Crystal & Case & Theory & Remark & Activation energy of the vacancy hop relative to Ta's own (barrier difference less binding) [eV] \\
\hline
gallium in place of an tantalum atom in amorphous Ir$_{45}$Ta$_{55}$ & mean across local environments, one per site & PBEsol on r2SCAN geometries & the same calculation in r2SCAN missed its lab check; a learned potential made the glass; some hops end in hardly any well; only 2 sites gave a value; sites were chosen for an easy hop of the host's atom & -0.09 \\
niobium in place of an tantalum atom in amorphous Ir$_{45}$Ta$_{55}$ & mean across local environments, one per site & r²SCAN & this method missed its lab check; a learned potential made the glass; only 2 sites gave a value; sites were chosen for an easy hop of the host's atom & -0.18 \\